Tl<sub>2</sub>LaBiSe<sub>4</sub> (thallium lanthanum bismuth selenide) (P2/m)
functional: HSE
theoretical least direct gap: 1.47 eV
theoretical band gap with spin-orbit coupling: 0.31 eV
theoretical least direct gap with spin-orbit coupling: 0.79 eV